| Formula | Symmetry | System | Functional | Remark | Initial-state Hf 4f binding-energy shift from the perfect crystal (one atom 4.0 Å from the defect's centre) [eV] | Initial-state Hf 4f binding-energy shift from the perfect crystal (one atom 4.5 Å from the defect's centre) [eV] | Initial-state Hf 4f binding-energy shift from the perfect crystal (one atom 4.6 Å from the defect's centre) [eV] |
|---|---|---|---|---|---|---|---|
| monoclinic HfO2 | P21/c | Si on Hf's site next to Ta on Hf's site, charge +1 | DFT-r2SCAN | such values missed their lab check, which had only other elements | 0.44 | 0.48 | 0.10 |